Simulation summary

| compound | symmetry | system | method | change in total cell magnetization due to one vacancy [μ_B] |
|---|---|---|---|---|
| SrGeTe₂ | #166 | neutral Vac_Te | r2SCAN+rVV10 | 0.00 |
| Ti₃₉PdN₄₀ | #79 | neutral Vac_N | r2SCAN | 0.00 |
| LuInB₂O₆ | #148 | neutral Vac_O | r2SCAN | 0.00 |
| Zn₅P₂Se₂ | #115 | neutral Vac_Zn | r2SCAN+rVV10 | 0.00 |
| Ba3Ge2O4 | R-3m | neutral Ba vacancy | r2SCAN+rVV10 | 0.00 |
| NbCuAg₂Te₄ | #111 | neutral Vac_Cu | r2SCAN | 0.00 |
| sulvanite-type TaCu₃Te₄ | - | neutral Vac_Te | r2SCAN+rVV10 | 0.00 |
| MnCoS₂ | #122 | neutral Vac_S | r2SCAN | 2 |
| IrLa₆O₁₂ | #148 | neutral Vac_O | r2SCAN | 0.06 |
| Sc2AlN | C2/c | neutral Al vacancy | r2SCAN | 0.85 |
| FeCo₄La₂Sr₃O₁₅ | #160 | neutral Vac_O | r2SCAN | 0.10 |
| Zr₉Li₁₇N₁₇ | #160 | neutral Vac_N | r2SCAN | 0.00 |
| CdMgSr₃As₂Se₂ | #186 | neutral Vac_Se | r2SCAN+rVV10 | 0.00 |
| Al₄Cu₃BiO₁₂ | #204 | neutral Vac_O | r2SCAN | 2 |
| Ca₃BaTe₄O₁₆ | #3 | neutral Vac_O | r2SCAN | 0.00 |
| ZnGeP₂ | #33 | neutral Vac_Zn | r2SCAN | 0.50 |
| Pd₅Ti₂ | #15 | neutral Vac_Ti | r2SCAN | 0.00 |
| Cr₂O₅Te | #2 | neutral Vac_Te | r2SCAN | 0.02 |
| MgFeO2 | Pmma | neutral Fe vacancy | r2SCAN+U | 6 |
| ZnLaAsTe | #156 | neutral Vac_Te | r2SCAN+rVV10 | 0.00 |
| WCu₂Te₂Se₂ | #42 | neutral Vac_Cu | r2SCAN | 0.00 |
| Si₃₉C₄₁ | #119 | neutral Vac_Si | r2SCAN | 2 |
| In₁₈Zr₃₆N₁₉ | #156 | neutral Vac_N | r2SCAN | 0.00 |
| Pt₂PdBa | #8 | neutral Vac_Pd | r2SCAN | 0.00 |
| CaMg2Pt | Pnma | neutral Mg vacancy | r2SCAN | 0.00 |
| Bi₂Ba₄Se | #122 | neutral Vac_Se | r2SCAN | 0.00 |
| VLiO₃ | #29 | neutral Va_O | r2SCAN+U | 2 |
| Y3As2Se | Immm | neutral Se vacancy | r2SCAN | 0.00 |
| Cd2TeO5 | C2/c | neutral O vacancy | r2SCAN | 0.00 |
| W₇RuZr₂₄N₄₈ | #8 | neutral Vac_N | r2SCAN | -1 |
| Ga₄Gd₁₂O₂₃ | #6 | neutral Vac_Ga | r2SCAN | -1 |
| Mo₃MgS₄ | #1 | neutral Vac_S | r2SCAN+rVV10 | 0.00 |